Calculated properties

LAK on r2SCAN geometries gives AlN (P63mc) with Sn on 2.78% of the Al sites (1.3×10²¹ cm⁻³) (periodic array of neutral dopants, at the undoped r2SCAN lattice, no spin-orbit coupling) (remark: not checked against measurements) a total magnetization per dopant atom of 1 μ_B, an on-site magnetic moment of tin of 0.19 μ_B and a magnetic moment on the nearest neighbors of Sn of 0.47 μ_B.

TASK on r2SCAN geometries predicts that substitutionally Ge-doped InAlP₂ (P-4m2, 3.12% of P sites, 6.8×10²⁰ cm⁻³) (ordered alloy, periodic array of neutral dopants, at the undoped r2SCAN lattice, no spin-orbit coupling) (remark: not checked against measurements) has a total magnetization per dopant atom of 1 μ_B, an on-site magnetic moment of germanium of 0.23 μ_B and a magnetic moment on the nearest neighbors of Ge of 0.10 μ_B.